Computed values

gas-phase reaction Ag(OEt) → AgH + MeCHO by ωB97M(2)//PBE0-D3(BJ) (remark: not checked against measurements) → Δ‡H at 298 K (one step) 109.4 kJ/mol